According to LDA, quaternary Heusler CoMnNiSn (+1% equibiaxial strain in (001)) has a N(E) within ~0.2 eV of EF of 0.928 states/eV per atom, an average Fermi velocity of 3.096 10⁵ m/s, a spin polarisation in the vicinity of the Fermi level of -42.30 % and a largest atomic spin magnetic moment of 3.311 Bohr magnetons.
According to r2SCAN, InNTi2 (space group R3m) has a ρ of 6.514 g/cm3, an average nearest-neighbor distance ⟨dNN⟩ of 2.313 Å, a lattice parameter a of 3.060 Å, a lattice constant c of 21.18 Å and an average nearest-neighbor distance at the 12-coordinate In site of 3.022 Å. As measured, InNTi2 (P63/mmc) has a density of 6.54 g/cm³ (theoretical density from lattice parameters).
At the PBE0 level, AsAuGe (space group R3m) shows a theoretical band gap of 1.66 eV.
At the r2SCAN+SOC level, Ag3Cu2 (space group C2/m) shows an enthalpy of formation of 0.11 eV/atom.
At the rev-vdW-DF2 level, Au4ScZr3 (space group I4mm) shows a N(E) within ~0.4 eV of EF of 0.681 states/eV per atom.
At the r2SCAN level, Rb2NaTeH (space group P4/mmm) shows an enthalpy of formation of -0.75 eV/atom.
According to r2SCAN+D3(BJ)-ATM, CaGe4O9 (space group C2) (-0.5% equibiaxial strain in (010)) has an orientationally averaged electronic relative permittivity εr,∞ of 3.272 and a zero-frequency electronic refractive index (directional average) of 1.809.
At the PET-OMat-S (machine-learned potential) level, BCuSe2 (space group C2/m) shows a volume per atom of 19.0 Å^3/atom.
According to MACE-MPA-0 (machine-learned potential), O3SiZn (space group R-3c) has an elastic stiffness constant C44 of 24.59 GPa, a Poisson's ratio from the Hill-averaged bulk and shear moduli of 0.345, a longitudinal sound speed in the polycrystalline material of 6.089 km/s, a polycrystalline transverse sound velocity of 2.959 km/s and a Debye temperature ΘD from the average sound velocity of 442.1 K.
At the M06 level, ordered Zn0.4Cd0.6S0.2Se0.8 (space group Imm2) (remark: doubtful: the k-mesh, or the interpolation on it, may be too coarse) shows a theoretical band gap of 2.25 eV.
According to HSE06, InO4W (space group Cmmm) (+3% equibiaxial strain in (001)) (remark: without LO-TO splitting) has a highest optical phonon frequency at Γ of 775 cm-1.
At the MACE-MPA-0 (machine-learned potential) level, Ti2TaNbN4 (space group I4/mmm) shows a bulk modulus B0 of 274 GPa.